First-principles data

DFT (PBEsol) run on SnCuAg2(100) (Pmn21), 9.2 Å film finished: work function = 4.59 eV